Task: estimate the r2SCAN with HSE06 band edges result for the Ga/GaSb(110) contact (remark: this method failed a lab check: a barrier's change between two contacts on one III–V crystal; this method failed a lab check: a barrier's change between two nitrides or other such compounds on Si or Ge).
Answer: electron barrier height 0.542 eV and hole barrier height -0.00478 eV
As measured, Ga on GaSb has a Schottky barrier for electrons of 0.47 eV (single crystal, (110) face, in situ cleaved, n-type, UPS).

Q: What does r2SCAN+rVV10 give for α-Li3N(10-10) grown on cubic GaAs(111)B, fit 2?
A: The work per unit area to separate the interface into two free surfaces is 1.69 J/m2, the minimum distance across the interface d_min is 1.85 Å and the interface dipole is -2.33 eV.